{"formula": "Co₃Pt₅", "sg": "No. 65", "case": "neutral platinum vacancy (site 2 of 3), in the cobalt-rich limit, using a cell of 32 atoms", "xc": "PET-OMat-S (machine-learned potential)", "formation energy E_f [eV]": 1.6}
{"formula": "Ti3Ta2NbRu6", "sg": "P4mm", "case": "neutral Ru vacancy (next to 2 Nb and 6 Ti), 24-atom cell, from the pure elements", "xc": "SevenNet-0 (machine-learned potential)", "formation energy E_f [eV]": 2.1}
{"formula": "In4Ga2P3As3", "sg": "P-4m2", "case": "neutral As-on-In antisite (site 1 of 2), 24-atom cell, from the pure elements", "xc": "TM", "remark": "doubtful: it includes the strain energy of another functional's geometry", "formation energy E_f [eV]": 1.8}
{"formula": "KGeO₆I", "sg": "No. 149", "case": "neutral oxygen vacancy, 27-atom cell, μi = μi(pure element)", "xc": "PBEsol+D3(BJ)", "remark": "doubtful: it includes the strain energy of another functional's geometry", "formation energy E_f [eV]": 1.7}
{"formula": "Y₂TiPt₃Al₄", "sg": "No. 115", "case": "neutral antisite aluminum on the platinum sublattice (8-fold site), 30-atom cell, μi = μi(pure element)", "xc": "HSE06", "remark": "doubtful: it includes the strain energy of another functional's geometry", "formation energy E_f [eV]": 1.5}
{"formula": "BaLaAgS₃", "sg": "No. 12", "case": "neutral antisite barium on the lanthanum sublattice, 36-atom cell, μi = μi(pure element)", "xc": "WC", "remark": "doubtful: it includes the strain energy of another functional's geometry", "formation energy E_f [eV]": 1.9}
{"formula": "Ca₂CdI₆", "sg": "No. 162", "case": "neutral calcium self-interstitial, 27-atom cell, μi = μi(pure element)", "xc": "rVV10", "remark": "doubtful", "formation energy E_f [eV]": -0.8}
{"formula": "YNi₃Si₃", "sg": "No. 139", "case": "neutral nickel vacancy (5-fold site), 28-atom cell, μi = μi(pure element)", "xc": "r2SCAN", "formation energy E_f [eV]": 2.2}
{"formula": "KAgC₂", "sg": "No. 123", "case": "neutral antisite silver on the potassium sublattice, 32-atom cell, μi = μi(pure element)", "xc": "HSE06", "remark": "doubtful: it includes the strain energy of another functional's geometry", "formation energy E_f [eV]": 2.7}
{"formula": "Sr2SnI6", "sg": "R-3m", "case": "neutral H interstitial, 36-atom cell, from the pure elements", "xc": "rVV10", "formation energy E_f [eV]": 1.9}
{"formula": "Au₂CuZn₄", "sg": "No. 166", "case": "neutral antisite copper on the zinc sublattice (13-fold site), 28-atom cell, μi = μi(pure element)", "xc": "PBEsol", "formation energy E_f [eV]": 0.3}
{"formula": "Li₃LaAt₆", "sg": "No. 5", "case": "neutral lithium vacancy (site 1 of 3), 30-atom cell, μi = μi(pure element)", "xc": "r2SCAN+D4", "remark": "doubtful: it includes the strain energy of another functional's geometry", "formation energy E_f [eV]": 3.2}